Calculated properties

Q: What does r2SCAN ΔSCF on r2SCAN+rVV10 geometries give for a surface Hf atom (bonded to 3 O and 3 F, and to O of the adsorbate; 2.7 Å below the adsorbate-free surface's top heavy atom) beside intact adsorbed H2O on amorphous HfO2 with 6.7 F atoms/nm² (adsorbate coverage of 0.84 per nm²) (remark: its lab check passed, but had no case like this; one small patch, and a learned potential made the glass; the surface is metastable, as it has a lower form; a bond of the surface opens; less sure for a transition metal in a compound)?
A: The Hf 4f7/2 core-level shift with respect to the substrate line is 0.72 eV, the Hf 4f7/2 XPS shift due to initial-state effects, measured from the substrate's own peak is 0.46 eV and the core-hole screening contribution to the Hf 4f7/2 BE shift relative to the substrate signal is 0.26 eV.

Task: estimate the r2SCAN+rVV10 result for the etch step (*O)Si(CH3)3 + HF(g) + H2O(g) → *OH + H2O(g) + SiF(CH3)3(g) (HF breaking the last Si-O back bond, with H2O as the proton's relay) on OH-terminated SiO2(101) (α-cristobalite, single silanols, 4.9 OH nm⁻²) (lateral cell size: 1.63 nm²) (remark: not checked against measurements).
Answer: co-adsorption energy of the two reactant molecules (negative if bound) -1.50 eV, reaction energy from separated reactants to separated products -0.16 eV, reaction energy from separated reactants to adsorbed products -1.37 eV and combined desorption energy of the two volatile products 1.20 eV

Q: What does r2SCAN on HSE06 geometries give for V_Al–Zn_Al in alpha-aluminum oxide (space group R-3c) (charge -2, spin 1, about C1 symmetry, nucleus: Al with 6 O at 1.83 to 1.99 Å, 1.92 Å from the atom with the most spin) (remark: the isotropic part lacks core polarization)?
A: The ²⁷Al Fermi contact coupling A_iso is -10.2 MHz and the ²⁷Al dipolar hyperfine coupling b (A∥ = a_iso + 2b) is 0.53 MHz.

Task: estimate the optB88-vdW//rev-vdW-DF2 result for an adlayer of cod on Ir(100) (1.86 nm² cell, cod: 1,5-cyclooctadiene) (remark: not checked against measurements; at best metastable in rev-vdW-DF2).
Answer: adsorption energy per adsorbate averaged over the adlayer, 2.1 per square nanometre, negative if bound -2.38 eV